DFT results

| formula | system | method | remark | result |
|---|---|---|---|---|
| MoI4 adsorbed on Mo(110) precovered with 10.7 Si per nm² | 1.12 nm² cell | RPBE//rev-vdW-DF2 | the same calculation in rev-vdW-DF2 missed its lab check on clean surfaces; an adsorbed state may be short-lived | adsorption energy E_ads (negative = bound) -1.28 eV |
| HCHO adsorbed on Ru(0001) precovered with 2.9 tmm per nm² | 1.02 nm² cell, tmm: trimethylenemethane | r2SCAN+rVV10//rev-vdW-DF2 | the same calculation in rev-vdW-DF2 missed its lab check on clean surfaces | adsorption energy E_ads (negative = bound) -1.35 eV; change in adsorption energy relative to the clean surface (positive = weaker binding) 0.26 eV |
| SiH2I2 adsorbed on (111)-oriented, Ni/Si-terminated NiSi after prior adsorption of 6.9 Cl atoms per nm² | 1.16 nm² cell | optB88-vdW//rev-vdW-DF2 | the same calculation in rev-vdW-DF2 missed its lab check on clean surfaces; it may split as it lands | adsorption energy E_ads (negative = bound) -0.62 eV |
| Al(CH3CH(CH2)CH3)2I adsorbed on Al/Cu-terminated θ-CuAl2(101) | - | optB88-vdW//rev-vdW-DF2 | the same calculation in rev-vdW-DF2 missed its lab check; some starts fell apart, so it may be short-lived | adsorption energy E_ads (negative = bound) -1.60 eV; formation energy taking Al(s), CH4(g), HI(g) and H2(g) as the reference states 2.29 eV |